formula  system  method  remark  core-level F 1s binding energy (from the vacuum level of the adsorbate-free surface, calibrated to one measured line) [eV]
amorphous HfO$_2$ bearing 6.7 fluorine atoms per square nanometer  surface F atom (bonded to Hf; accepting an H bond from O; 1.7 Å below the adsorbate-free surface's top heavy atom) beside intact adsorbed H2O2, coverage 0.84 per nm²  r2SCAN ΔSCF on r2SCAN+rVV10 geometries  its lab check passed, but had no case like this; one small patch, and a learned potential made the glass; the surface is metastable, as it has a lower form; a bond of the surface opens  690.98